transition-state theory on HSE06-D3(BJ)//r2SCAN+rVV10 gives the reaction O-[C6H12BO2]* + MoO2Cl2 → O-MoOCl2(O[C6H12BO2])* at a full inhibitor layer of pinacolborane (bound by HBpin + H* → BC6H12O2* + H2; 2.8 per nm²), less one molecule per cell, on amorphous SiO2 with 4.1 OH per nm² (1.45 nm² cell, gas at 10 Pa) (remark: not checked against measurements; one patch of a glass that a learned potential made; the product can fall back, so it assumes a further step that takes 1 s; the slab has a lower form; with estimated vibrations) a log10 of the net rate per site in s⁻¹, ignoring competing reactions (250 °C) of -11.9, a log10 of the net rate per site in s⁻¹, ignoring competing reactions (400 °C) of -12.3 and a log10 of the net rate per site in s⁻¹, ignoring competing reactions (550 °C) of -12.6.